Calculated properties

crystal	symmetry	case	experiment	theory	remark	result
HTT La2NiO4	-	-	band gap = 4.0 eV (K2NiF4 type)	r2SCAN	-	computed band gap 0.00 eV
orthorhombic ordered BaZr0.5Ti0.5O3	Pmm2	(001) plane strained biaxially by -1.5%	-	AM05	doubtful	directional harmonic mean hole mass ⟨1/mh*⟩⁻¹ 1.317 mₑ
trigonal HfSSe	P3m1	-	-	r²SCAN+D3(BJ)	-	D_calc 6.712 g/cm³; average nearest-neighbor distance 2.577 Å; lattice constant a 3.683 Å; average distance from the Hf site to its 6 nearest neighbors 2.599 Å
hexagonal CrMoTe4	P-6m2	+1.5% shear deformation between [11-20] and [1-100]	-	rev-vdW-DF2	-	average nearest-neighbor distance 2.706 Å; minimum distance from Cr to its nearest neighbors 2.676 Å; maximum first-shell Cr–neighbour separation r_max 2.684 Å
W3Ag	P2/m	-	-	EAM (force field)	-	Voigt–Reuss–Hill shear modulus 110.9 GPa; Hill-averaged Young's modulus 291.7 GPa
orthorhombic Ba3O7Ti2	Fmm2	-	-	PBE	doubtful	directional harmonic mean hole mass ⟨1/mh*⟩⁻¹ 1.361 mₑ
rock-salt NiO	-	(001) plane strained biaxially by -1.2%	-	PBE+U	not the ground state; doubtful	net magnetization 1.00 μB per atom
monoclinic ordered Sn0.5Ge0.25Si0.25O2	Pm	(001) plane strained biaxially by +0.75%	-	revTPSS	-	directional harmonic mean hole mass ⟨1/mh*⟩⁻¹ 1.484 mₑ